[GGA-PBEsol] cubic SrF2 (Fm-3m) (remark: of the electrons alone, at long wavelengths): real part of the refractive index = 1.51, Δn = 0.000; vs observed: refractive index = 1.413 (single crystal, at 5000 nm)
[GGA-PBE] trirutile zinc tantalate (remark: of the electrons alone, at long wavelengths): real part of the refractive index = 2.36, Δn = 0.0788